Simulation summary

Compound	Case	Functional	Remark	C_Q(⁶⁷Zn) [MHz]	Asymmetry parameter η of the electric field gradient tensor
amorphous InGaZnO4 (cooled at 270 K/ps)	Zn atom (bonded to 4 O; 3.79 Å from the defect) at interstitial H (charge +1; as a hydroxyl; nearest metals Zn at 2.2 Å, Ga at 2.4 Å, Zn at 2.6 Å, Zn at 2.7 Å and In at 2.7 Å)	DFT-r2SCAN	such values missed their lab check; a learned potential made the glass	21.4	0.12